When the reaction O-H* + Zr(NMe2)4 → O-Zr(NMe2)3* + HNMe2 (first ligand exchange) on amorphous Ta<sub>2</sub>O<sub>5</sub> with a surface OH concentration of 4.7 per nm² (1.27 nm² cell) is calculated with RPBE//r2SCAN+rVV10 (remark: r2SCAN+rVV10 missed its lab check on barriers; a barrierless path may exist; a lower path may exist; one patch of a glass that a learned potential made; other bonds change too), the energetic span δE, max(E<sub>j</sub> − E<sub>i</sub>) with state j after state i, desorption included is 0.47 eV.